{"compound": "Hf2Sn3O10", "space_group": "Pmn21, #31", "method": "DFT-HSE06", "calculated band gap Eg [eV]": 3.25}
{"compound": "Tl2ZnCl4", "space_group": "Pnma, #62", "method": "DFT-HSE06", "calculated band gap Eg [eV]": 5.01}
{"compound": "Cs2O", "space_group": "Pnma, #62", "method": "DFT-HSE06", "calculated band gap Eg [eV]": 1.97, "expt.": "Cs2O (R-3m): band gap 2.0 eV (n-type)"}
{"compound": "Ra2HfTiO6", "space_group": "Fm-3m, #225", "method": "DFT-HSE06", "calculated band gap Eg [eV]": 3.92}